Compound	Symmetry	System	Functional	Remark	Surface energy σ [J m⁻²]
CoNiGeSi(001) slab	P21, #4	4.6 Å slab	DFT-PBEsol	doubtful: it includes the strain energy of another functional's geometry	1.44
CrTiHfN3	Imm2	(010) surface, 6.5 Å film	vdW-DF-cx	doubtful: it includes the strain energy of another functional's geometry	1.72
α-gallium oxide(0001) slab	R-3c, #167	4.5 Å slab	PBE+D3	doubtful: it includes the strain energy of another functional's geometry	1.25
InBNSb(11-20) slab	P3m1, #156	5.4 Å slab	PET-OMAD-S (machine-learned potential)	-	0.51